Task: estimate the r2SCAN result for Li2CuPS4 (space group I-42m).
Answer: harmonic average of the effective mass of holes over crystal directions 1.999 m_e

Q: What does HSE06 give for Nb2Sn3S6Se4 (space group P3m1)?
A: The mean density of states in a window of roughly ±0.4 eV centred on EF is 0.220 states/eV per atom.